compound & symmetry & method & energy of formation [eV/atom] \\
\hline
monoclinic Sc$_5$Se$_6$ & C2/m, #12 & r2SCAN meta-GGA & -1.92 \\
orthorhombic SbO(PO$_4$) & P2$_1$2$_1$2$_1$, #19 & r2SCAN meta-GGA & -1.93 \\